{"compound": "Na_Ti substitutional defect in amorphous Ti47N33O20", "system": "averaged over sites", "method": "r2SCAN", "remark": "a learned potential made the glass", "net atomic charge of Na from Bader analysis [e]": 0.82, "atoms-in-molecules (AIM) volume of Na [Å³]": 6.5, "magnetic moment on Na [μ_B]": 0, "distance between Na and the closest atom [Å]": 2.17}
{"compound": "titanium carbide", "space_group": "Fm-3m", "system": "Na diffusing by the vacancy mechanism, Ti-site substitutional–vacancy pair, vacancy also on the Ti site", "method": "r2SCAN", "Bader charge on Na at the saddle point [e]": 0.77, "magnetic moment of Na at the transition state [μ_B]": 0, "V_rel (saddle point) [Å³]": 14.7, "shortest Na–C separation in the transition-state geometry [Å]": 2.20, "shortest Na–Ti separation in the transition-state geometry [Å]": 2.49}